First-principles data

| formula | space group | system | functional | strain-induced change in total energy [meV per atom] | ⟨σ∥⟩ (tension positive) [GPa] |
|---|---|---|---|---|---|
| 4H-ZnS | - | +1.5% biaxial strain in the (0001) plane, other dimensions held | Stillinger-Weber (force field) | 4.252 | 2.233 |
| Sr2Ca2As2O | Cmm2 | -2% biaxial strain in the (100) plane | PET-OMAD-S (machine-learned potential) | 7.211 | -2.445 |